Calculated properties

C (interstitial) at a grain boundary in RuAl (CsCl prototype, asymmetric Σ75, (3 -4 0)/(2 -11 10), 52.2°) (site ranked 3 of 125 from the most stable by a learned potential, 0.75 solute atoms per nm²) was studied in RPBE (remark: not checked against measurements), where its segregation energy from its most stable site in bulk RuAl (negative if bound) equals -1.37 eV.